At the DFT-r2SCAN level, oxygen vacancy near the a-SiO2/a-InGaZnO4 interface (model 2) (1.8 Å into the amorphous SiO2 from interface 1, total charge 0, reaction: among the atoms of Si-Si + H2S, a step that breaks In-O, In-O, In-O, Zn-O, O-H, Si-S and S-H and forms Ga-O, In-O, In-O, In-O, In-O, In-S, Zn-S, Zn-O, O-H, Si-S and Si-H) (remark: one path at one site in one model; may include a change elsewhere in the stack; not checked against measurements) shows a relative energy of the final state (zero: separated neutral site and H2S gas molecule) of -3.32 eV.